formula & case & method & remark & electronic reaction energy [eV] & reaction free energy with each gas at 1 bar (200 °C) [eV] & reaction free energy with each gas at 1 bar (300 °C) [eV] & reaction free energy with each gas at 1 bar (400 °C) [eV] \\
\hline
reaction Ru(C6H6)(chd)(g) + 3 CH3OH(g) → Ru(s) + 2 cyclo[CH2CH2CH2CH2CHCH](g) + 3 HCHO(g) & chd: 1,3-cyclohexadiene & rev-vdW-DF2 & this method missed its lab check, putting depositions too far uphill & 0.18 & -0.65 & -0.79 & -0.92 \\